cleavage of the Si–Ge bond by aqueous HF$_2$⁻ in the SiH$_2$(OH)-GeH$_3$ cluster model of SiGe, explicit solvation by 3 further H2O, 1 mol dm⁻³ etchant, by an associative mechanism by ωB97M-V/SMD//B3LYP-D4 (remark: this method missed its lab check) → ΔG of the reactant complex vs. separated reactants (25 °C) 19.0 kJ/mol, ΔG‡(TS1) relative to separated reactants (Si–F formation + 2 H transfers, 25 °C) 50.2 kJ/mol, Gibbs energy change from the separated reactants to the first intermediate (adduct) at 25 °C 29.1 kJ/mol, ΔG of TS2 vs. separated reactants (Si–Ge cleavage, 25 °C) 43.0 kJ/mol, G(INT2) − G(separated reactants) at 25 °C (bond broken, new group on the center) 26.4 kJ/mol, G$_{rel}$ of the 3rd TS (H transfer, T = 25 °C, zero at separated reactants) 42.8 kJ/mol